Calculated properties

HISS predicts that a (11-20)-oriented slab of barium molybdenum fluoride (BaMoF6) (approximately 11 Å thick, indexed in the ordered unit cell, with Cl on the outermost F sites) has an ionization potential of 8.15 eV.

DFT-PBEsol gives the (0 0 1) surface plane of tetragonal potassium cadmium tin sulfide (K2CdSnS4) [I-42m] (6.7 Å slab) an electron affinity of 5.61 eV.

DFT-HSE06 gives the (11-20) surface plane of hexagonal intermetallic FePt2 [P6_3/mmc] (8.6 Å slab) (remark: doubtful) a spin polarization near EF of -28.05 %.

DFT-r2SCAN predicts that the (0 1 0) surface plane of orthorhombic MoPAs [Cmc2_1] (11.5 Å slab) has a work function φ of 4.84 eV.

SevenNet-0 (machine-learned potential) predicts that monoclinic Bi2OS2 [C2/m] has an average volume per atom of 25.2 Å³ per atom.

r2SCAN+SOC predicts that the (110) surface of Ta4Ru5Zn [P4/mmm] (8.9 Å film) (remark: doubtful) has a DOS near EF (about ±0.2 eV) of 0.520 states/eV per atom.

PET-OMat-S (machine-learned potential) gives the point defect Li_Ga (site 2 of 3) in orthorhombic intermetallic Ba2PtPd3Ga4 [C222] (1 out of 12) an energy of substitution of 0.16 eV.

r2SCAN+rVV10 gives the neutral point defect I_Na (site 1 of 2) in monoclinic ordered Rb0.2Na0.8I [C2/m] (30-site supercell, all Δμ = 0 relative to the elemental phases) (remark: doubtful: it includes the strain energy of another functional's geometry) a formation enthalpy of 3.01 eV.

GW (G0W0@r2SCAN) gives the point defect P_S (next to 1 Hf and 2 Sn) in a sheet of hafnium tin sulfide (HfSnS4) (P doping level: 12.5%) a computed largest Eg near the Fermi energy of 1.840 eV and a computed highest occupied to lowest unoccupied eigenvalue gap of 1.840 eV.

N12 predicts that tetragonal strontium orthosilicate [I4/mmm] (remark: doubtful) has a hole eff. mass (directional harmonic avg.) of 1.220 m0.

HISS predicts that the point defect As_Te in monoclinic Mg3Se2Te [Cc] (1 out of 8) has a computed largest Eg near the Fermi energy of 1.788 eV, a computed highest occupied to lowest unoccupied eigenvalue gap of 1.640 eV, a total spin moment per cell of 1 Bohr magnetons and a maximum atom-resolved spin moment of 0.445 Bohr magnetons.

DFT-r2SCAN predicts that the (110) surface of Ti3Se4 [C2/m] (10.0 Å film) has an average distance from each atom to its closest neighbor of 2.477 Å, a slab thickness between the outermost nuclei of 9.543 Å and a closest atom–atom distance of 2.395 Å.

DFT-r2SCAN predicts that monoclinic Sc3AsS2 [C2/m] has an a of 6.501 Å, a lattice constant b of 11.23 Å, a c-axis lattice parameter of 3.754 Å, a crystallographic density Dx of 4.065 g/cm^3, an average distance from each atom to its closest neighbor of 2.642 Å and a mean interatomic distance between sulfur and its 6 nearest neighbouring atoms of 2.647 Å.

DFT-PBEsol predicts that a neutral Si vacancy in Nb2VSi2 [P4/mbm] (30-atom cell, from the pure elements) has a formation enthalpy of 2.81 eV.

DFT-PBEsol gives the (11-20) surface of Co3PtCu3 [R3m] (6.4 Å film) a DOS near EF (about ±0.2 eV) of 0.997 states/eV per atom, a spin polarization near EF of -66.73 % and a maximum atom-resolved spin moment of 1.942 Bohr magnetons.

DFT-PBEsol predicts that tetragonal vanadium tungsten nitride (V3W3N4) [P4mm] has a DOS near EF (about ±0.4 eV) of 0.494 states/eV per atom.

MACE-MPA-0+D3(BJ) (machine-learned potential) predicts that Y2BiSbO6 [R3] has an aggregate shear-wave velocity VS of 2.141 km/s and a θD from the mean sound velocity of 277.3 K.

DFT-PBEsol gives the point defect Nb_Sn in orthorhombic silver cadmium tin sulfide (Ag2CdSnS4) [Pmn2_1] (1 out of 4) a total spin moment per cell of 0.926 Bohr magnetons and a maximum atom-resolved spin moment of 0.420 Bohr magnetons.

PET-OMat-S (machine-learned potential) gives Sc2RuCo [P4/mmm] an average volume per atom of 15.9 Å³ per atom.

DFT (LDA) predicts that tetragonal intermetallic V2Ru3 [I4/mmm] has a DOS near EF (about ±0.4 eV) of 0.931 states/eV per atom.

r2SCAN+rVV10 predicts that a neutral Zn-on-Sn antisite in Mg3Zn2Sn [P4/mmm] (54-atom cell, from the pure elements) (remark: doubtful) has a formation enthalpy of 0.45 eV.

HISS predicts that Au3SnSb2 [I4/mmm] has a computed E_gap of 0.00 eV.

DFT-HSE06 gives a (010)-oriented slab of calcium zirconium nitride (CaZr5N6) (~15 Å thick ({110} of the parent cubic lattice), outermost N replaced by O) a work function φ of 2.90 eV.

r2SCAN+rVV10 gives α-SnO [P4/nmm] an a of 3.793 Å and a c-axis lattice parameter of 4.761 Å. Experimentally, it has a = 3.802, c = 4.836 Å (litharge type (B10), 299 K).